{"compound": "Al1 C1 La1 Ti2", "space_group": "P4/mmm", "method": "DFT (LDA)", "density of electronic states g(E) within roughly 0.2 eV on either side of the Fermi level [states/eV per atom]": 0.975}
{"compound": "LaPdAs2", "space_group": "R-3m", "method": "DFT-r2SCAN", "remark": "doubtful: it relaxed to a cell whose proportions differ from the given one's by over 8%", "B0 [GPa]": 92}
{"compound": "kesterite Cu₂ZnGeSe₄", "method": "DFT-PBEsol", "formation enthalpy [eV atom⁻¹]": -0.3}
{"compound": "In4 S3 Se1", "space_group": "Cm", "system": "(100)-plane biaxial strain: +1%", "method": "rVV10", "remark": "without LO-TO splitting", "highest optical phonon frequency at Γ [cm^-1]": 278}
{"compound": "GaInNAs", "space_group": "Pmn21", "system": "-3% biaxial strain in the (001) plane", "method": "DFT-r2SCAN", "mean atomic volume [Å3/atom]": 18}
{"compound": "Rb2NaInF6", "space_group": "I4/m", "method": "DFT-HSE06", "theoretical bandgap energy [eV]": 7.7}
{"compound": "Al1 Cs2 H6 K1", "space_group": "Fm3̄m", "method": "DFT-r2SCAN", "unit-cell edge length a [Å]": 8.842, "calculated density [g/cm^3]": 3.247, "average nearest-neighbor distance [Å]": 2.139}
{"compound": "MgY4Se7", "space_group": "Cm", "method": "mBEEF", "remark": "doubtful: it includes the strain energy of another functional's geometry", "formation enthalpy [eV atom⁻¹]": -1.9}
{"compound": "Ti3 W5", "space_group": "Im3̄m", "method": "DFT-PBEsol", "Poisson's ratio (Voigt–Reuss–Hill average)": 0.374, "longitudinal acoustic velocity (polycrystalline average) [km/s]": 4.739, "transverse sound velocity vt of the polycrystalline aggregate [km/s]": 2.127, "elastic Debye temperature θD [K]": 286.5}
{"compound": "Al1 Nb6 Sn1", "space_group": "Pm3̄", "method": "PET-MAD-S 1.6 (machine-learned potential)", "formation enthalpy [eV atom⁻¹]": -0.2}
{"compound": "C3 F1 La2 Li1 O9", "space_group": "P6̄m2", "method": "DFT-PBEsol", "εs": 22}
{"compound": "O6 Sn1 Sr1 W1", "space_group": "P312", "method": "DFT (LDA)", "theoretical bandgap energy [eV]": 2.5}
{"compound": "Co1 Ga5 La1 Ni1", "space_group": "Imm2", "method": "BLYP", "mean atomic volume [Å3/atom]": 19}
{"compound": "B4 Nb1 Ta2", "space_group": "Immm", "method": "DFT-PBEsol", "minimum optical phonon frequency ω_min at the Γ point (imaginary modes negative) [cm^-1]": 157.0, "electron-phonon coupling constant λ": 0.327, "electron mean free path λ (300 K) [nm]": 12.41}
{"compound": "Hf2 N3 Y1", "space_group": "P3̄m1", "system": "uniaxial [0001] strain of +2%", "method": "r2SCAN+D3(BJ)-ATM", "density of electronic states g(E) within roughly 0.2 eV on either side of the Fermi level [states/eV per atom]": 0.248, "E_strain [meV/atom]": 5.787, "uniaxial stress σ (positive in tension) [GPa]": 7.445}
{"compound": "V1 W3", "space_group": "Immm", "method": "DFT-r2SCAN", "density of electronic states g(E) within roughly 0.2 eV on either side of the Fermi level [states/eV per atom]": 0.375, "avg. Fermi velocity vF [10⁵ m/s]": 7.227, "direction-averaged ωp [eV]": 6.543, "direction-averaged ρλ [10⁻¹⁶ Ω m²]": 10.05}
{"compound": "MgScTi", "space_group": "I4mm", "method": "LAK", "mean atomic volume [Å3/atom]": 22}
{"compound": "Cl6 Sn1 Zr1", "space_group": "R3̄", "system": "uniaxial [0001] strain of -0.8%", "method": "DFT (LDA)", "minimum optical phonon frequency ω_min at the Γ point (imaginary modes negative) [cm^-1]": 52.83}
{"compound": "C49 HfGe₂", "system": "uniaxial [001] strain of -2%", "method": "DFT-PBEsol", "theoretical bandgap energy [eV]": 0.0, "observed": "unstrained HfGe2 (Cmcm): band gap 0 eV (a metal, no gap)"}
{"compound": "Hg2 Mg1 Te3", "space_group": "Cmc2₁", "method": "DFT-r2SCAN", "unit-cell edge length a [Å]": 13.83, "lattice parameter b [Å]": 7.989, "cell length c [Å]": 7.587, "calculated density [g/cm^3]": 6.405, "average nearest-neighbor distance [Å]": 2.812}
{"compound": "As1 Ga2 O8 Ta1", "space_group": "Cmmm", "system": "(010)-plane biaxial strain: -3.6%", "method": "DFT-PBEsol", "mean atomic volume [Å3/atom]": 10}
{"compound": "L12 NbRu₃", "system": "(111)-plane biaxial strain: -0.8%", "method": "DFT-r2SCAN", "density of electronic states g(E) within roughly 0.2 eV on either side of the Fermi level [states/eV per atom]": 1.017, "avg. Fermi velocity vF [10⁵ m/s]": 5.210, "E_strain [meV/atom]": 3.528, "average in-plane stress (σxx + σyy)/2 (tensile > 0) [GPa]": -5.003}
{"compound": "VSe", "space_group": "P63/mmc", "method": "r2SCAN-L", "remark": "not the ground state", "net magnetization [μ_B/atom]": 1.4}
{"compound": "Zn3Si", "space_group": "Pmmm", "method": "DFT-PBEsol", "B0 [GPa]": 90}